{"compound": "a-Al2O3 (7.2 OH/nm²)", "system": "reaction O-H* + PH3 → O-PH2* + H2, supercell area 1.11 nm², p_gas = 10 Pa", "method": "transition-state theory on rev-vdW-DF2//r2SCAN+rVV10", "remark": "not checked against measurements; one patch of a glass that a learned potential made; other bonds change too; the slab has a lower form", "log10 of the rate constant of desorption of the gaseous product in s⁻¹ (250 °C)": 12.8}
{"compound": "Ir(111)-(2×2) with 0.25 ML of O in fcc sites", "system": "I atom (bonded to H, and to Ir of the surface; donating an H bond to O) of intact adsorbed HI, adsorption density 0.98 nm⁻²", "method": "RPBE ΔSCF on r2SCAN+rVV10 geometries", "remark": "not checked against measurements; at best metastable, as a reacted form is lower", "core-level I 3d5/2 binding-energy shift (relative to I bonded to H in gaseous HI, after adding the adsorbate-free surface's work function) [eV]": -1.44}
{"compound": "N2 O1 Si2", "space_group": "Cmc21", "system": "Si vacancy paired with a N vacancy, charge 0, spin 1/2, about C1 symmetry, nucleus: Si with 1 O at 1.62 Å and 3 N at 1.72 to 1.74 Å, 4.26 Å from the atom with the most spin", "method": "DFT-HSE06", "remark": "the isotropic part lacks core polarization", "isotropic ²⁹Si hyperfine coupling a [MHz]": 1.76, "axial ²⁹Si hyperfine coupling b (A∥ = a + 2b) [MHz]": -0.16}
{"compound": "an extra Cu atom in amorphous Al3O3N", "system": "charge +1, Fermi level at mid-gap, mean over cells' lowest sites", "method": "DFT-r2SCAN", "remark": "not checked against measurements; a learned potential made the glass; the glass settled further in some cells", "solution energy (against bulk Cu) [eV]": 1.24, "solution energy (against a free Cu atom) [eV]": -2.66}
{"compound": "non-crystalline In-Ga oxide of metal composition In:Ga = 2:1", "system": "Ga atom (bonded to 6 O; 2.64 Å from the defect) at interstitial H (charge -1; as a hydroxyl; nearest metals Ga at 2.4 Å, In at 2.5 Å, Ga at 2.6 Å, In at 2.6 Å and In at 2.7 Å)", "method": "DFT-r2SCAN", "remark": "not checked against measurements; a learned potential made the glass; metals trap two of the electrons, and in HSE06 such forms are almost never as stable as charge +1; without the cell's charged background, about 0.2 eV higher per unit of positive charge; with the core hole its sign may differ", "initial-state Ga 1s binding-energy shift (relative to its element's mean in the defect-free film) [eV]": -0.13, "initial-state Ga 1s binding-energy shift (relative to the same atom without the defect) [eV]": -0.01}
{"compound": "gaseous GeHI", "system": "name: iodogermylene", "method": "CCSD(T)//ωB97X-D3(BJ)", "remark": "not checked against measurements; probably a little low, as the bonds to iodine come out too short", "vertical electron affinity [eV]": 1.35, "anion vertical detachment energy [eV]": 1.60}
{"compound": "clean Mo(110)", "system": "In atom (in C2H6In; bonded to 2 C, and to 4 Mo of the surface) of the adsorbed product of the step InMe3 → InMe2* + Me*, adsorption density 0.89 nm⁻²", "method": "RPBE ΔSCF on r2SCAN+rVV10 geometries", "remark": "not checked against measurements; the product may have lower forms", "core-level In 3d5/2 binding-energy shift (relative to In bonded to 3 C in gaseous InMe3, after adding the adsorbate-free surface's work function) [eV]": -2.18}
{"compound": "freestanding HfO2 membrane with (011) faces and 8 cation layers, derived from the polar oIII polymorph (Pca2_1)", "system": "polar along c, added OH⁻/H⁺ ion pairs at 2 per 37 Å² cell, anion on the positive face and cation on the negative", "method": "r2SCAN+rVV10", "remark": "not checked against measurements; it may have no barrier to the lower form; only metastable", "effective coordination number in cation layer 7 (counted from the polarization's positive face)": 6.2, "effective coordination number in cation layer 8 (counted from the polarization's positive face)": 5.1}
{"compound": "the gas-phase reaction Rh(MeCp)(CO)2 + NH3 → Rh(NH2)(CO)2 + MeCpH", "method": "transition-state theory on ωB97M(2)//PBE0-D3(BJ)", "remark": "not checked against measurements; the saddle lies below the separated products; the barrier from the reactants' complex may be much higher", "log10 of the rate per molecule in s⁻¹ under 100 Pa of the co-reactant (200 °C)": -14.0, "log10 of the rate per molecule in s⁻¹ under 100 Pa of the co-reactant (300 °C)": -10.5, "log10 of the rate per molecule in s⁻¹ under 100 Pa of the co-reactant (400 °C)": -8.6}
{"compound": "neutral O atom interacting with a neutral Zn atom in vacuum", "system": "lowest-lying state found, measured from the free-atom dissociation limit", "method": "scalar-relativistic MP2", "remark": "not checked against measurements", "interaction energy (0.9 Å apart) [eV]": 50.58, "interaction energy (1 Å apart) [eV]": 28.99, "interaction energy (1.1 Å apart) [eV]": 15.39, "interaction energy (1.2 Å apart) [eV]": 7.135, "interaction energy (1.3 Å apart) [eV]": 2.400, "interaction energy (1.4 Å apart) [eV]": -0.197}
{"compound": "(100)-cut slab of alpha-PbO2-type GeO2 (Pbcn) with 8 cationic layers and vacuum on both sides", "system": "Miller indices referred to a 4.3 × 5.3 × 4.8 Å cell, clean surface", "method": "LDA on r2SCAN+rVV10 geometries", "remark": "not checked against measurements", "surface energy (mean of both faces) [J/m²]": 1.92, "energy relative to the bulk rutile (P42/mnm) phase [meV per cation]": 471.1, "energy of the crystal that it was cut from relative to the bulk rutile (P42/mnm) phase [meV per cation]": 91.3, "magnitude of the difference between its faces' vacuum levels [eV]": 0.00}
{"compound": "a-SiO2 with 4.1 OH/nm²", "system": "reaction O-H* + (O)2AlEt* → (O)3Al* + C2H6 (later ligand exchange; following O-H* + AlEt3 → O-AlEt2* + C2H6 and then O-H* + O-AlEt2* → (O)2AlEt* + C2H6; the grafted Al is bonded to two O of the surface), in-plane supercell area 1.45 nm²", "method": "HSE06-D3(BJ)//r2SCAN+rVV10", "remark": "not checked against measurements; may be largely strain; one patch of a glass that a learned potential made", "reaction energy (to the separated products) [eV]": 0.96}
{"compound": "gallium arsenide GaAs", "system": "Mo interstitial, charge 0, atom: As with 4 Ga at 2.44 to 2.51 Å and 1 Mo at 2.86 Å, 2.9 Å from the defect", "method": "r2SCAN ΔSCF", "remark": "such values missed their lab check; one k-point can split like atoms by about 0.3 eV", "core-level As 3d binding-energy shift (relative to the perfect crystal) [eV]": -0.08, "initial-state part of the As 3d shift (relative to the perfect crystal) [eV]": -0.01, "final-state (screening) part of the As 3d shift (relative to the perfect crystal) [eV]": -0.07}
{"compound": "a-InGaZnO (In:Ga:Zn = 4:1:1)", "system": "O atom (bonded to 2 In and 1 Ga; 3.59 Å from the defect) at interstitial H (charge -1; as a hydroxyl; nearest metals Ga at 2.3 Å, In at 2.4 Å, In at 2.6 Å, Zn at 2.7 Å and In at 2.7 Å)", "method": "HSE06 on r2SCAN geometries", "remark": "such values missed their lab check; a learned potential made the glass; metals trap two of the electrons, and in HSE06 such forms are almost never as stable as charge +1", "quadrupole coupling C_Q of ¹⁷O [MHz]": 5.72}
{"compound": "amorphous In-Ga-Zn oxide (In:Ga:Zn = 1:3:2)", "system": "Zn atom (bonded to 4 O; 3.06 Å from the defect) at an O vacancy holding one H (charge -1; as H on metal; the missing O was bonded to 1 In and 2 Ga; nearest metals Ga at 1.8 Å, Ga at 2.0 Å, Ga at 2.8 Å, In at 3.0 Å and Zn at 3.3 Å)", "method": "HSE06 on r2SCAN geometries", "remark": "such values missed their lab check; a learned potential made the glass; metals trap two of the electrons, and in HSE06 such forms are almost never as stable as charge +1; includes a lasting rearrangement of the glass", "quadrupole coupling C_Q of ⁶⁷Zn [MHz]": 20.1}
{"compound": "neutral Ge atom interacting with a neutral Ir atom in vacuum", "system": "CM-frame energies, classical scattering off the repulsive wall of the lowest electronic state found", "method": "scalar-relativistic LDA", "remark": "not checked against measurements", "momentum-transfer cross section (at 100 eV) [Å²]": 4.52, "momentum-transfer cross section (at 300 eV) [Å²]": 2.99, "momentum-transfer cross section (at 1000 eV) [Å²]": 1.70, "momentum-transfer cross section (at 3000 eV) [Å²]": 0.958}
{"compound": "amorphous InGaZnO4", "system": "O atom (bonded to 2 In, 1 Ga and 1 Zn; 3.02 Å from the defect) at an O vacancy (charge 0; the missing O was bonded to 1 In, 1 Ga and 1 Zn; nearest metals Zn at 1.6 Å, Ga at 1.9 Å, In at 1.9 Å, Ga at 2.6 Å and Ga at 3.0 Å)", "method": "LAK on r2SCAN geometries", "remark": "such values missed their lab check; a learned potential made the glass", "quadrupole coupling C_Q of ¹⁷O [MHz]": -2.06}
{"compound": "amorphous Si3N4 with 4.3 F and 4.3 NH per nm²", "system": "etch step (*N)2SiF2 + HF(g) → (*N)SiF3 + *NH (HF breaking the Si-N back bond; once the site has reacted with 1 HF), at the Si that starts bonded to F at 1.58, F at 1.58, N at 1.72 and N at 1.74 Å, whose 1.72 Å bond breaks, 1.16 nm² cell", "method": "r2SCAN+rVV10", "remark": "one patch of a glass that a learned potential made; one site of one small amorphous model; the surface is metastable, as it has a lower form", "calculated gap of the thin slab with its surface states (before the step) [eV]": 4.18, "calculated gap of the thin slab with its surface states (at the transition state) [eV]": 4.22}
{"compound": "4H-SiC", "system": "B replacing Si paired with B replacing Si, lowest formation energy configuration for each q", "method": "DFT-r2SCAN", "remark": "not checked against measurements", "lowest principal value of the elastic dipole (positive if it expands the crystal) (charge 0) [eV]": -18.3, "middle principal value of the elastic dipole (positive if it expands the crystal) (charge 0) [eV]": -15.6, "highest principal value of the elastic dipole (positive if it expands the crystal) (charge 0) [eV]": -7.4}
{"compound": "gas-phase ion-pair formation e⁻ + Ni(EtCp)F → Ni(EtCp)⁺ + F⁻ + e⁻", "method": "r2SCAN-D4//ωB97X-D3(BJ)", "remark": "not checked against measurements; a ground state's spin is unsure", "thermochemical threshold energy at 0 K [eV]": 8.64}
{"compound": "Si(111), with one H on each top Si atom", "system": "gain peak (mostly the umbrella of CH3 bonded to Si) in the infrared difference spectrum (after less before, reacting groups only, field normal to the surface, 20 cm-1 line width) of the step Si-H* + SiMe3(NMe2) → Si-SiMe3* + HNMe2, 1.2 nm² cell", "method": "r2SCAN+rVV10", "remark": "not checked against measurements; this method's intensities are noisy on Si and Ge, and weak ones by twofold or more; the product may have lower forms", "infrared intensity gained (per cell, as that of one line of the same height) [km/mol]": 2.8}
{"compound": "an isolated pair of neutral Fe and Zr atoms", "system": "lowest electronic state found, positive if the Zr end is positive", "method": "scalar-relativistic r2SCAN", "dipole moment (0.25 Å apart) [D]": 6.47, "dipole moment (0.3 Å apart) [D]": 4.05, "dipole moment (0.35 Å apart) [D]": 3.60, "dipole moment (0.4 Å apart) [D]": 2.40, "dipole moment (0.45 Å apart) [D]": 0.92, "dipole moment (0.5 Å apart) [D]": 0.03}
{"compound": "non-crystalline In-Zn oxide of metal composition In:Zn = 1:2", "system": "O atom (bonded to 4 Zn; 3.77 Å from the defect) at an O vacancy holding two H (charge 0; as two H on metals; the missing O was bonded to 2 In and 2 Zn; nearest metals Zn at 1.9 Å, In at 2.1 Å, In at 2.2 Å, Zn at 3.0 Å and Zn at 3.3 Å)", "method": "LAK on r2SCAN geometries", "remark": "such values missed their lab check; a learned potential made the glass", "quadrupole coupling C_Q of ¹⁷O [MHz]": -0.87}
{"compound": "adsorbed CH3NC(CH3)NCH2 on Rh(111)", "method": "optB88-vdW//rev-vdW-DF2", "remark": "the same calculation in rev-vdW-DF2 missed its lab check on binding energies", "harmonic free energy of adsorption at 10 Pa (200 °C) [eV]": -1.52, "harmonic free energy of adsorption at 10 Pa (300 °C) [eV]": -1.22, "harmonic free energy of adsorption at 10 Pa (400 °C) [eV]": -0.93}
{"compound": "bare Ru(0001)", "system": "Hf(NO3)4 adsorbed on a full inhibitor layer of butanethiol (bound by BuSH → C4H9S* + ½ H2; 5.7 per nm²), 1.57 nm² cell", "method": "transition-state theory on r2SCAN+rVV10", "remark": "not checked against measurements; the adsorbed precursor is ionized, so this holds only at about one per cell; with estimated vibrations", "Arrhenius activation energy of molecular desorption (250 °C) [eV]": 0.66, "log10 of the prefactor of molecular desorption in s⁻¹ (250 °C)": 17.7, "log10 of the rate constant of molecular desorption in s⁻¹ (150 °C)": 9.7, "log10 of the rate constant of molecular desorption in s⁻¹ (250 °C)": 11.3, "log10 of the rate constant of molecular desorption in s⁻¹ (350 °C)": 12.3}
{"compound": "post-abstraction complex for MoOF4 + H → MoOF3 + HF (gas phase)", "system": "multiplicity = 2", "method": "ωB97M-V//ωB97X-D3(BJ)", "remark": "not checked against measurements", "enthalpy at 298 K relative to the separated reactants [kJ/mol]": -200.4}
{"compound": "calcium fluoride CaF2", "space_group": "Fm-3m", "system": "(111)-oriented surface, fluorite-type structure, 15.7 Å slab, relaxed in the 1×1 cell, cut between atomic planes 1.57 Å apart, with F outermost on both sides, for the Ca atom 0.80 Å below the outermost atom", "method": "DFT-r2SCAN", "outward displacement from the bulk site [Å]": -0.01, "lateral displacement from the bulk site [Å]": 0.00, "Bader charge [e]": 1.70, "shortest Ca-F distance [Å]": 2.336}
{"compound": "non-crystalline Ga-Zn oxide of metal composition Ga:Zn = 1:5", "system": "O atom (bonded to 4 Zn; 2.77 Å from the defect) at interstitial H (charge -1; as H on metal; nearest metals Zn at 1.6 Å, Zn at 1.7 Å, Zn at 3.2 Å, Zn at 3.2 Å and Zn at 3.2 Å)", "method": "HSE06 on r2SCAN geometries", "remark": "such values missed their lab check; a learned potential made the glass; usually not the lowest form at this charge", "quadrupole coupling C_Q of ¹⁷O [MHz]": 1.79}
{"compound": "aqueous germanium–germanium bond oxidation in the Ge(GeH3)F2–GeH3 cluster model of Ge with HO2⁻ as the oxidant", "system": "3 more waters included explicitly, 1 mol dm⁻³ etchant, oxidation proceeds stepwise", "method": "r2SCAN-D4/SMD//B3LYP-D4", "remark": "this method missed its lab check; no saddle was found, so a constrained structure stands in for it", "Gibbs energy of the first transition state relative to the separated reactants (Ge-O forms, 25 °C) [kJ/mol]": 16.5}
{"compound": "gaseous HfCl3(NMe2)", "system": "name: trichloro(dimethylamido)hafnium", "method": "r2SCAN-D4//ωB97X-D3(BJ)", "remark": "not checked against measurements", "vertical ionization energy [eV]": 8.84, "adiabatic ionization energy [eV]": 8.34, "adiabatic electron affinity [eV]": 0.62, "anion vertical detachment energy [eV]": 1.68}
{"compound": "nitrogen substituting for oxygen in amorphous indium zinc oxide with In:Zn = 1:1", "system": "O site originally coordinated by three Zn at 1.92, 1.96 and 2.04 Å and one In at 2.21 Å", "method": "DD-PBE0", "remark": "a learned potential made the glass; not checked against measurements, and a related check on crystals missed; a single hole may be bound too weakly; one site in one model; includes a lasting rearrangement of the glass", "transition level below conduction band (+1/0) [eV]": 0.12, "transition level above valence band (+1/0) [eV]": 2.49}
{"compound": "a-In-Ga-Zn-O (In:Ga:Zn = 1:2:1) containing an H_i defect", "method": "DFT-r2SCAN", "remark": "a learned potential made the glass; not checked against measurements; the RPA puts such levels lower in energy", "standard deviation over samples of the transition level (+1/-1, between each charge's most stable site, counting only the hydride at -1) [eV]": 0.20, "standard deviation over samples of the transition level (+1/-1, between each charge's most stable site) [eV]": 0.23}